Simulation summary

C10H6CaN4O4 (I41/amd), conduction electrons; r²SCAN + spin-orbit coupling; peak thermoelectric power factor per relaxation time at 300 K 8.8 ×10¹⁰ W/(m K² s); peak thermoelectric power factor per relaxation time at 600 K 11 ×10¹⁰ W/(m K² s); peak thermoelectric power factor per relaxation time at 900 K 12 ×10¹⁰ W/(m K² s)
LiDyGe (P-62m), conduction electrons; r²SCAN + spin-orbit coupling (remark: The undoped crystal's own electrons and holes change the coefficient by 10 μV/K or more up to 10¹⁹ per cm³ at 300 K, up to 10²⁰ at 600 K and up to 10²⁰ at 900 K, and the second set's often at heavier doping and lower temperature too. Those values hang on the overlap, and on giving electrons and holes the same relaxation time. r2SCAN can close a real gap. In the DFT code and without spin-orbit coupling, HSE06 gives these bands no gap); peak thermoelectric power factor per relaxation time at 300 K 4.6 ×10¹⁰ W/(m K² s); peak thermoelectric power factor per relaxation time at 600 K 10 ×10¹⁰ W/(m K² s); peak thermoelectric power factor per relaxation time at 900 K 14 ×10¹⁰ W/(m K² s)
SrGaNbO5 (C2/c), electrons; r²SCAN + spin-orbit coupling; peak thermoelectric power factor per relaxation time at 300 K 12 ×10¹⁰ W/(m K² s); peak thermoelectric power factor per relaxation time at 600 K 36 ×10¹⁰ W/(m K² s); peak thermoelectric power factor per relaxation time at 900 K 54 ×10¹⁰ W/(m K² s)
Cd3ZnTe4 (P-43m), conduction electrons; r²SCAN + spin-orbit coupling; peak thermoelectric power factor per relaxation time at 300 K 1.2 ×10¹⁰ W/(m K² s); peak thermoelectric power factor per relaxation time at 600 K 3.3 ×10¹⁰ W/(m K² s); peak thermoelectric power factor per relaxation time at 900 K 5.9 ×10¹⁰ W/(m K² s)
stannite-type Cu2HgGeS4, p-type transport; HSE06 + spin-orbit coupling; peak thermoelectric power factor per relaxation time at 300 K 15 ×10¹⁰ W/(m K² s); peak thermoelectric power factor per relaxation time at 600 K 42 ×10¹⁰ W/(m K² s); peak thermoelectric power factor per relaxation time at 900 K 73 ×10¹⁰ W/(m K² s)
AgP3Se6 (C2), p-type transport; HSE06 + spin-orbit coupling; peak thermoelectric power factor per relaxation time at 300 K 3.7 ×10¹⁰ W/(m K² s); peak thermoelectric power factor per relaxation time at 600 K 12 ×10¹⁰ W/(m K² s); peak thermoelectric power factor per relaxation time at 900 K 21 ×10¹⁰ W/(m K² s)
BaPt2S4 (P21/m), conduction electrons; r²SCAN + spin-orbit coupling; peak thermoelectric power factor per relaxation time at 300 K 7.0 ×10¹⁰ W/(m K² s); peak thermoelectric power factor per relaxation time at 600 K 16 ×10¹⁰ W/(m K² s); peak thermoelectric power factor per relaxation time at 900 K 24 ×10¹⁰ W/(m K² s)
antiperovskite Sc3AlC (Pm-3m), p-type transport; HSE06 + spin-orbit coupling; peak thermoelectric power factor per relaxation time at 300 K 4.2 ×10¹⁰ W/(m K² s); peak thermoelectric power factor per relaxation time at 600 K 15 ×10¹⁰ W/(m K² s); peak thermoelectric power factor per relaxation time at 900 K 24 ×10¹⁰ W/(m K² s)